Simulation summary

Compound & Space group & Case & Method & Result \\
\hline
CaCo2B2 & Fddd & - & DFT (r2SCAN) & colour CIELAB (L*) 77; colour CIELAB (a*) -1; colour CIELAB (b*) 10; colour CIELAB (C*) 10 \\
HfTiAs2Te2 & Imm2 & - & DFT (r2SCAN) & electrons per atom (filled shells, As 4p) 3.6; band centre from the Fermi level (filled shells, As 4p) -3.20 eV; electrons per atom (filled shells, Te 5s) 1.8; band centre from the Fermi level (filled shells, Te 5s) -11.54 eV; electrons per atom (filled shells, Te 5p) 4.2; band centre from the Fermi level (filled shells, Te 5p) -3.22 eV \\
ordered Mg$_{0.5}$Zn$_{0.5}$O & R$\bar{3}$m & - & r²SCAN shifted to the HSE06 gap & refractive index at 589 nm (across c) 1.87; refractive index at 589 nm (along c) 2.15 \\
AgWSbO$_{6}$ & P$\bar{3}$1c & - & DFT (r2SCAN) & nearest neighbours (W–O) 1.93 Å; nearest neighbours (Sb–O) 1.99 Å; nearest neighbours (Ag–O) 2.49 Å \\
Sc$_{3}$CoRuGa$_{4}$ & P$\bar{6}$ & - & DFT (r2SCAN) & nearest neighbours (Ru–Ga) 2.59 Å; nearest neighbours (Co–Ga) 2.63 Å; nearest neighbours (Ga–Ga) 2.64 Å; nearest neighbours (Sc–Co) 2.64 Å \\
ZrIr$_{3}$ & P6$_{3}$/mmc & 193Ir Mössbauer spectrum & DFT (r2SCAN) & isomer shift against Ir metal (Ir) 0.60 mm/s \\
Ba2Ag3In4Ge & P-4m2 & - & DFT (r2SCAN) & permittivity at 633 nm (ε1) -8.5; permittivity at 633 nm (ε2) 14 \\
AuInTe & P3m1 & - & r²SCAN+rVV10 & plasma frequency 5.96 eV; rms Fermi velocity 9.54 ×10⁵ m/s; resistivity times mean free path 14.9 ×10⁻¹⁶ Ω m²; lowest plasma frequency 5.92 eV; highest plasma frequency 6.05 eV; resistivity times mean free path along best axis 13.8 ×10⁻¹⁶ Ω m² \\